| crystal | case | method | remark | result |
|---|---|---|---|---|
| SiO2(101) (α-cristobalite, 4.9 F nm⁻²) | N atom (bonded to 2 C and Si, and to Si of the surface) of intact adsorbed SiMe2(NMe2)2, adsorption density 0.61 nm⁻² | r²SCAN ΔSCF on r²SCAN+rVV10 geometries | not checked against measurements | N 1s binding energy shift relative to N bonded to 2 C and one Si in gas-phase SiMe2(NMe2)2 2.01 eV; ΔBE_initial(N 1s) vs. N bonded to 2 C and Si in SiMe2(NMe2)2(g) 2.98 eV; final-state contribution to the N 1s binding-energy shift relative to N bonded to 2 C and Si in gas-phase SiMe2(NMe2)2 -0.97 eV |
| pristine Cu(111) | N atom (bonded to H, C and Si) of intact adsorbed SiH2(NHtBu)2, adsorption density 0.67 nm⁻² | RPBE ΔSCF on r²SCAN+rVV10 geometries | not checked against measurements | core-level N 1s binding-energy shift (relative to N bonded to H, C and Si in gaseous SiH2(NHtBu)2, after adding the adsorbate-free surface's work function) -0.59 eV |